At the r2SCAN+rVV10 level, tetragonal (P4mm) PbTiO3(001) sandwiched between RuO2-terminated SrRuO3(001) electrodes under short-circuit conditions (17 cation planes thick, ending in PbO, cubic perovskite SrRuO3 strained to fit the film, abrupt single-domain model, with Ca in place of all the outermost cations at its top interface, polarized away from the top interface, at the interface that the polarization points toward) (remark: not checked against measurements) shows a surface density of contacts between the film's O and the electrode's Ru of 6.6 per nm², a shortest O(film)–Ru(electrode) distance of 2.10 Å, an average O(film)–Ru(electrode) bond length of 2.10 Å, a surface density of contacts between the film's Pb and the electrode's Ru of 26.6 per nm², a shortest Pb(film)–Ru(electrode) distance of 3.29 Å and an average Pb(film)–Ru(electrode) bond length of 3.29 Å.